Simulation summary

| Compound | Space group | Case | Functional | Remark | Result |
|---|---|---|---|---|---|
| monoclinic ordered In0.375Ga0.625P | Cm | Ge_{Ga} center (site 2 of 5), substituted fraction x = 1/15 | r²SCAN+D3(BJ) | doubtful | calculated widest gap near the Fermi level 0.572 eV |
| rhombohedral Mg1 Mn1 O6 Sc2 | R-3 | Ca_{Mg} center, substituted fraction x = 1/4 | DSH | - | calculated widest gap near the Fermi level 4.441 eV; calculated gap between filled and empty levels 4.441 eV; net spin moment of the cell 12 μB; largest spin moment on one atom 2.983 μB |